Calculated properties

At the DFT (LDA) level, the (001) surface of C54 TiSi2 (Fddd) (10.7 Å film) shows a density of states within about 0.2 eV of the Fermi energy of 0.538 states/eV per atom.

According to DFT-PBEsol, a (11-20)-oriented surface of iridium cobalt silicide (IrCoSi4) (#166) (film 3.9 angstroms in thickness) has a density of states within about 0.2 eV of the Fermi energy of 0.477 states/eV per atom.

At the DFT-PBEsol level, a film, in (110) orientation, of CoAl intermetallic (thickness of about 10 Å, with substitution of the outermost Al by Ti) shows a density of states within about 0.2 eV of the Fermi energy of 0.876 states/eV per atom.

According to DFT-PBEsol, a (010)-oriented surface of Nb2W3 intermetallic (#69) (film 9.0 angstroms in thickness) has a density of states within about 0.2 eV of the Fermi energy of 0.765 states/eV per atom.

At the DFT-PBE level, Pd2GeSi (Pmn21) shows a density of states within about 0.2 eV of the Fermi energy of 0.285 states/eV per atom.

According to WC, a (10-10)-oriented surface of zirconium tantalum carbide (ZrTa2C3) (#164) (film 5.5 angstroms in thickness) has a density of states within about 0.2 eV of the Fermi energy of 0.521 states/eV per atom.

At the DFT-PBEsol level, a (110)-oriented surface of Ni2CuZn3 intermetallic (#123) (film 3.8 angstroms in thickness) (remark: doubtful) shows a density of states within about 0.2 eV of the Fermi energy of 0.451 states/eV per atom.

According to DFT (LDA), a film, in (100) orientation, of ordered PtGe0.5Si0.5 (film thickness ca. 8 Å, Miller indices {110} in the underlying tetragonal lattice, Ti substitution at the outermost Ge positions) has a density of states within about 0.2 eV of the Fermi energy of 0.501 states/eV per atom.

According to DFT-PBE, the (110) surface of MoNi4 (I4/m) (8.1 Å film) has a density of states within about 0.2 eV of the Fermi energy of 1.328 states/eV per atom.

At the DFT (r2SCAN) level, a (10-10)-oriented surface of In3AsSb2 (#164) (film 7.1 angstroms in thickness) (remark: doubtful) shows a density of states within about 0.2 eV of the Fermi energy of 0.330 states/eV per atom.

At the DFT-PBE level, a (10-10) film of RhBi (about 7 Å thick) (remark: doubtful) shows a density of states within about 0.2 eV of the Fermi energy of 0.573 states/eV per atom.

According to DFT (r2SCAN), a film, in (100) orientation, of manganese aluminum germanide (MnAlGe) (thickness of about 8 Å, with substitution of the outermost Mn by Hf) has a density of states within about 0.2 eV of the Fermi energy of 0.339 states/eV per atom, a spin polarisation in the vicinity of the Fermi level of -49.18 % and a largest local magnetic moment (spin contribution) of 2.794 Bohr magnetons.

According to AM05, InBi intermetallic (#129) (remark: doubtful) has a density of states within about 0.2 eV of the Fermi energy of 0.289 states/eV per atom.

At the DFT (r2SCAN) level, a sheet of Nb2S3Te (Pmn21) (2 layers) shows a density of states within about 0.2 eV of the Fermi energy of 0.699 states/eV per atom.

At the PBE+D3(BJ) level, a sheet of NbWSe4 (C2/m) (1 layer) shows a density of states within about 0.2 eV of the Fermi energy of 0.594 states/eV per atom.

According to DFT-PBE, the (0001) surface of PbTi3 (P63/mmc) (4.7 Å film) has a density of states within about 0.2 eV of the Fermi energy of 1.927 states/eV per atom.

At the DFT-PBE level, MoPt2-type VPt2 shows a density of states within about 0.2 eV of the Fermi energy of 0.721 states/eV per atom and a mean magnitude of the group velocity on the Fermi surface of 4.452 10⁵ m/s.

According to RPBE, the (100) surface of ZrCuSi2 (P4/nmm) (7.4 Å film) has a density of states within about 0.2 eV of the Fermi energy of 0.543 states/eV per atom.

At the DFT-PBEsol level, Ti2MoAl intermetallic (#225) shows a density of states within about 0.2 eV of the Fermi energy of 0.703 states/eV per atom and a mean magnitude of the group velocity on the Fermi surface of 3.185 10⁵ m/s.

At the DFT-PBE level, a (10-10)-oriented surface of alpha-Ta2C (#164) (film 8.0 angstroms in thickness) shows a density of states within about 0.2 eV of the Fermi energy of 0.829 states/eV per atom.

According to DFT-PBE, the (100) surface of ZrPtGe2 (Pmn21) (6.2 Å film) has a density of states within about 0.2 eV of the Fermi energy of 0.504 states/eV per atom.

At the DFT-PBE level, a (110)-oriented surface of hafnium titanium nitride (Hf2TiN3) (#139) (film 8.9 angstroms in thickness) shows a density of states within about 0.2 eV of the Fermi energy of 0.440 states/eV per atom.

At the DFT (r2SCAN) level, a (100)-oriented surface of cesium silver fluoride (CsAgF3) (#140) (film 6.3 angstroms in thickness) shows a density of states within about 0.2 eV of the Fermi energy of 0.197 states/eV per atom.

According to PBE+D4, the (111) surface of Au (Fm-3m) (7.1 Å film) (remark: doubtful) has a density of states within about 0.2 eV of the Fermi energy of 0.309 states/eV per atom.